First-principles data

1. LaTiO₃ [R3̄c, #167]: r2SCAN+U incompressibility 179 GPa
2. Fe2InBr6Cl2 [P1]: r2SCAN+U+rVV10 electron m* (∥ a) 3.3 mₑ
3. ErNi₂B₂ [C2/c, #15]: DFT (r2SCAN) average volume of erbium atoms by Bader partitioning 14.5 Å³, average volume of nickel atoms by Bader partitioning 12.8 Å³, average volume of boron atoms by Bader partitioning 9.4 Å³
4. Zr₅SnGe₂ [I4/mcm, #140]: DFT (r2SCAN) real permittivity ε′ at 633 nm 3.5, Im(ε) at 633 nm 16
5. Zr₂MnFe₃ [P6₃/mmc, #194]: DFT (r2SCAN) cell volume per atom 15.3 Å³ per atom
6. Dy₂O₃ [R3̄c, #167]: DFT (r2SCAN) ⟨q_Bader⟩(Dy) 2.16 e, ⟨q_Bader⟩(O) -1.44 e
7. Pd₈Bi₂As [C2/m, #12]: DFT (r2SCAN) reflectance (λ = 450 nm) 50 %, reflectance (λ = 550 nm) 56 %, reflectance (λ = 633 nm) 58 %, reflectance (λ = 650 nm) 59 %
8. Na₂Ca₃NpO₆ [C2/m, #12]: DFT (r2SCAN) net magnetic moment μ 0.00 μB per atom